First-principles data

Task: estimate the r2SCAN result for BaSBr (Immm, No. 71).
Answer: net magnetic moment μ 0.0 μ_B/atom

Q: What does HSE06 give for CuTaO<sub>3</sub> (R-3c, No. 167)?
A: The net magnetic moment μ is 0.0 μ_B/atom.